Simulation summary

When NiCrO(PO4) (C2/c) (transition: Curie) is calculated with r²SCAN+U fit to orders, the mean-field estimate of the Curie point from Jij fitted to spin-configuration energies is 74 K, the Curie-Weiss temperature from energy mapping is -46 K, the spin-wave bandwidth (total-energy mapping method) is 18 meV and the spin-wave stiffness constant from a fit to the energies of magnetic configurations is 63 meV Å².